DFT results

formula & system & method & remark & mean O 1s ΔBE (initial state, same atoms, defective minus defect-free) [eV] \\
\hline
amorphous gallium zinc oxide with an atomic Ga:Zn ratio of 5:1 & 13 O atoms (those within 4 Å of the defect) at an O vacancy holding one H (charge +1; as H on metal; the missing O was bonded to 3 Ga; nearest metals Ga at 1.9 Å, Ga at 2.0 Å, Ga at 2.1 Å, Ga at 3.0 Å and Ga at 3.5 Å) & r2SCAN & not checked against measurements; a learned potential made the glass; without the cell's charged background, about 0.2 eV higher per unit of positive charge & 0.09 \\
amorphous indium gallium oxide with an atomic In:Ga ratio of 1:5 & 12 O atoms (those within 4 Å of the defect) at an O vacancy (charge 0; the missing O was bonded to 3 Ga; nearest metals Ga at 1.5 Å, Ga at 1.7 Å, Ga at 1.9 Å, Ga at 3.6 Å and Ga at 3.6 Å) & r2SCAN & not checked against measurements; a learned potential made the glass & 0.00 \\
amorphous gallium zinc oxide with an atomic Ga:Zn ratio of 1:2 & 11 non-hydroxyl O atoms (those within 4 Å of the defect) at interstitial H (charge -1; as a hydroxyl; nearest metals Zn at 2.4 Å, Zn at 2.4 Å, Ga at 2.5 Å, Zn at 2.9 Å and Zn at 3.1 Å) & r2SCAN & not checked against measurements; a learned potential made the glass; metals trap two of the electrons, and in HSE06 such forms are almost never as stable as charge +1; includes a lasting rearrangement of the glass; without the cell's charged background, about 0.2 eV higher per unit of positive charge & 0.05 \\
amorphous Ga-Zn oxide (Ga:Zn = 2:1) & 14 non-hydroxyl O atoms (those within 4 Å of the defect) at interstitial H (charge -1; as a hydroxyl; nearest metals Ga at 2.4 Å, Ga at 2.4 Å, Ga at 2.7 Å, Zn at 2.8 Å and Ga at 3.1 Å) & r2SCAN & not checked against measurements; a learned potential made the glass; metals trap two of the electrons; includes a lasting rearrangement of the glass; without the cell's charged background, about 0.2 eV higher per unit of positive charge & 0.08 \\
amorphous In-Ga-Zn oxide (In:Ga:Zn = 3:2:1) & 13 non-hydroxyl O atoms (those within 4 Å of the defect) at interstitial H (charge +1; as a hydroxyl; nearest metals Zn at 2.4 Å, In at 2.5 Å, Zn at 2.5 Å, Ga at 2.6 Å and Zn at 2.7 Å) & r2SCAN & not checked against measurements; a learned potential made the glass; without the cell's charged background, about 0.2 eV higher per unit of positive charge & 0.17 \\
amorphous mixed oxide of indium, gallium and zinc in the atomic proportions 1:1:2 & 11 O atoms (those within 4 Å of the defect) at an O vacancy (charge 0; the missing O was bonded to 2 Ga and 1 Zn; nearest metals Ga at 1.5 Å, Ga at 1.7 Å, Zn at 2.0 Å, Zn at 3.5 Å and Ga at 3.6 Å) & r2SCAN & not checked against measurements; a learned potential made the glass & 0.02 \\
amorphous In-Ga-Zn oxide (In:Ga:Zn = 3:1:1) & 12 non-hydroxyl O atoms (those within 4 Å of the defect) at interstitial H (charge +1; as a hydroxyl; nearest metals In at 2.6 Å, Ga at 2.7 Å, In at 2.7 Å, In at 2.9 Å and In at 3.0 Å) & r2SCAN & not checked against measurements; a learned potential made the glass; without the cell's charged background, about 0.2 eV higher per unit of positive charge & 0.22 \\
amorphous indium zinc oxide with an atomic In:Zn ratio of 2:1 & 12 O atoms (those within 4 Å of the defect) at an O vacancy (charge +2; the missing O was bonded to 3 In; nearest metals In at 2.0 Å, In at 2.3 Å, Zn at 3.3 Å, In at 3.3 Å and In at 3.6 Å) & r2SCAN & not checked against measurements; a learned potential made the glass; the structure isn't a minimum in HSE06; includes a lasting rearrangement of the glass; without the cell's charged background, about 0.2 eV higher per unit of positive charge & -0.10 \\
amorphous In-Ga oxide (In:Ga = 1:1) & 12 non-hydroxyl O atoms (those within 4 Å of the defect) at interstitial H (charge -1; as a hydroxyl; nearest metals Ga at 2.6 Å, In at 2.7 Å, In at 2.9 Å, In at 2.9 Å and Ga at 2.9 Å) & r2SCAN & not checked against measurements; a learned potential made the glass; metals trap two of the electrons, and in HSE06 such forms are almost never as stable as charge +1; without the cell's charged background, about 0.2 eV higher per unit of positive charge & -0.04 \\
amorphous indium gallium oxide with an atomic In:Ga ratio of 2:1 & 15 O atoms (those within 4 Å of the defect) at an O vacancy holding one H (charge -1; as H on metal; the missing O was bonded to 2 In and 1 Ga; nearest metals Ga at 1.9 Å, In at 2.1 Å, In at 2.3 Å, In at 3.2 Å and Ga at 3.3 Å) & r2SCAN & not checked against measurements; a learned potential made the glass; metals trap two of the electrons, and in HSE06 such forms are almost never as stable as charge +1; without the cell's charged background, about 0.2 eV higher per unit of positive charge & -0.02 \\
amorphous mixed oxide of indium, gallium and zinc in the atomic proportions 1:1:4 & 18 O atoms (those within 4 Å of the defect) at an O vacancy with one H 3.0 Å away (charge -1; as H on metal; the missing O was bonded to 1 In and 2 Zn; the metals nearest to the vacant site are In at 1.5 Å, Zn at 1.7 Å, Zn at 2.6 Å, Ga at 3.1 Å and Zn at 3.1 Å) & r2SCAN & not checked against measurements; a learned potential made the glass; metals trap two of the electrons, and in HSE06 such forms are almost never as stable as charge +1; without the cell's charged background, about 0.2 eV higher per unit of positive charge & -0.10 \\
amorphous mixed oxide of indium, gallium and zinc in the atomic proportions 2:3:1 & 16 O atoms (those within 4 Å of the defect) at an O vacancy with one H 2.5 Å away (charge -1; as H on metal; the missing O was bonded to 2 Ga and 1 Zn; the metals nearest to the vacant site are Ga at 1.4 Å, Zn at 1.6 Å, Ga at 2.9 Å, Ga at 3.4 Å and Zn at 3.4 Å) & r2SCAN & not checked against measurements; a learned potential made the glass; metals trap two of the electrons, and in HSE06 such forms are almost never as stable as charge +1; without the cell's charged background, about 0.2 eV higher per unit of positive charge & -0.13 \\
amorphous mixed oxide of indium, gallium and zinc in the atomic proportions 10:1:1 & 12 O atoms (those within 4 Å of the defect) at an O vacancy (charge +2; the missing O was bonded to 4 In; nearest metals In at 2.2 Å, In at 2.4 Å, In at 2.7 Å, In at 2.8 Å and In at 3.5 Å) & r2SCAN & not checked against measurements; a learned potential made the glass; without the cell's charged background, about 0.2 eV higher per unit of positive charge & 0.28 \\
low-density amorphous InGaZnO4 (5.53 g/cm³) & 16 O atoms (those within 4 Å of the defect) at an O vacancy with one H 2.6 Å away (charge -1; as H on metal; the missing O was bonded to 2 In and 1 Zn; the metals nearest to the vacant site are In at 1.5 Å, In at 1.9 Å, Zn at 3.3 Å, Zn at 3.4 Å and Zn at 3.5 Å) & r2SCAN & not checked against measurements; a learned potential made the glass; the structure isn't a minimum in HSE06; metals trap two of the electrons, and in HSE06 such forms are almost never as stable as charge +1; without the cell's charged background, about 0.2 eV higher per unit of positive charge & 0.09 \\
amorphous indium gallium oxide with an atomic In:Ga ratio of 1:2 & 12 O atoms (those within 4 Å of the defect) at an O vacancy holding one H (charge +1; as H on metal; the missing O was bonded to 3 In and 1 Ga; nearest metals Ga at 1.9 Å, In at 2.1 Å, In at 2.3 Å, In at 2.7 Å and In at 3.6 Å) & r2SCAN & not checked against measurements; a learned potential made the glass; without the cell's charged background, about 0.2 eV higher per unit of positive charge & 0.14 \\
amorphous indium zinc oxide with an atomic In:Zn ratio of 1:2 & 11 O atoms (those within 4 Å of the defect) at an O vacancy (charge +2; the missing O was bonded to 3 Zn; nearest metals Zn at 2.1 Å, Zn at 2.2 Å, Zn at 2.8 Å, Zn at 2.8 Å and Zn at 3.2 Å) & r2SCAN & not checked against measurements; a learned potential made the glass; without the cell's charged background, about 0.2 eV higher per unit of positive charge & 0.09 \\
amorphous mixed oxide of indium, gallium and zinc in the atomic proportions 4:2:3 & 18 O atoms (those within 4 Å of the defect) at an O vacancy with one H 3.5 Å away (charge -1; as H on metal; the missing O was bonded to 3 In and 1 Zn; the metals nearest to the vacant site are In at 1.9 Å, In at 2.2 Å, In at 2.2 Å, In at 2.4 Å and Zn at 2.9 Å) & r2SCAN & not checked against measurements; a learned potential made the glass; it may ionize in a larger cell; metals trap two of the electrons, and in HSE06 such forms are almost never as stable as charge +1; without the cell's charged background, about 0.2 eV higher per unit of positive charge & -0.09 \\
glassy Ga2O3 & 14 non-hydroxyl O atoms (those within 4 Å of the defect) at interstitial H (charge +1; as a hydroxyl; nearest metals Ga at 2.4 Å, Ga at 2.5 Å, Ga at 2.5 Å, Ga at 2.6 Å and Ga at 3.0 Å) & r2SCAN & not checked against measurements; a learned potential made the glass; without the cell's charged background, about 0.2 eV higher per unit of positive charge & 0.11 \\
amorphous mixed oxide of indium, gallium and zinc in the atomic proportions 1:3:6 & 13 O atoms (those within 4 Å of the defect) at an O vacancy holding one H (charge -1; as H on metal; the missing O was bonded to 1 Ga and 3 Zn; nearest metals Ga at 1.8 Å, Zn at 2.0 Å, Zn at 2.0 Å, Zn at 2.6 Å and In at 3.3 Å) & r2SCAN & not checked against measurements; a learned potential made the glass; it may ionize in a larger cell; metals trap two of the electrons, and in HSE06 such forms are almost never as stable as charge +1; without the cell's charged background, about 0.2 eV higher per unit of positive charge & -0.03 \\
amorphous Ga-Zn oxide (Ga:Zn = 1:5) & 12 O atoms (those within 4 Å of the defect) at an O vacancy holding one H (charge -1; as H on metal; the missing O was bonded to 1 Ga and 3 Zn; nearest metals Zn at 1.6 Å, Zn at 2.2 Å, Zn at 2.2 Å, Ga at 2.3 Å and Zn at 3.3 Å) & r2SCAN & not checked against measurements; a learned potential made the glass; it may ionize in a larger cell; metals trap two of the electrons, and in HSE06 such forms are almost never as stable as charge +1; without the cell's charged background, about 0.2 eV higher per unit of positive charge & -0.15 \\
amorphous In-Ga oxide (In:Ga = 3:1) & 11 non-hydroxyl O atoms (those within 4 Å of the defect) at interstitial H (charge -1; as a hydroxyl; nearest metals In at 2.6 Å, In at 2.6 Å, In at 2.7 Å, In at 2.7 Å and In at 3.1 Å) & r2SCAN & not checked against measurements; a learned potential made the glass; metals trap two of the electrons, and in HSE06 such forms are almost never as stable as charge +1; includes a lasting rearrangement of the glass; without the cell's charged background, about 0.2 eV higher per unit of positive charge & -0.02 \\
amorphous mixed oxide of indium, gallium and zinc in the atomic proportions 2:1:2 & 16 O atoms (those within 4 Å of the defect) at an O vacancy with one H 2.1 Å away (charge -1; as H on metal; the missing O was bonded to 3 In and 1 Zn; the metals nearest to the vacant site are Zn at 1.7 Å, In at 1.7 Å, In at 2.1 Å, In at 2.6 Å and Zn at 3.6 Å) & r2SCAN & not checked against measurements; a learned potential made the glass; it may ionize in a larger cell; metals trap two of the electrons, and in HSE06 such forms are almost never as stable as charge +1; without the cell's charged background, about 0.2 eV higher per unit of positive charge & -0.09 \\
amorphous mixed oxide of indium, gallium and zinc in the atomic proportions 1:4:1 & 13 non-hydroxyl O atoms (those within 4 Å of the defect) at interstitial H (charge -1; as a hydroxyl; nearest metals Ga at 2.5 Å, Ga at 2.6 Å, In at 2.8 Å, Ga at 2.8 Å and Ga at 3.6 Å) & r2SCAN & not checked against measurements; a learned potential made the glass; metals trap two of the electrons, and in HSE06 such forms are almost never as stable as charge +1; without the cell's charged background, about 0.2 eV higher per unit of positive charge & -0.13 \\
amorphous indium zinc oxide with an atomic In:Zn ratio of 1:5 & 11 O atoms (those within 4 Å of the defect) at an O vacancy (charge +2; the missing O was bonded to 1 In and 3 Zn; nearest metals Zn at 2.4 Å, Zn at 2.5 Å, Zn at 2.7 Å, Zn at 3.1 Å and In at 3.1 Å) & r2SCAN & not checked against measurements; a learned potential made the glass; includes a lasting rearrangement of the glass; without the cell's charged background, about 0.2 eV higher per unit of positive charge & 0.24 \\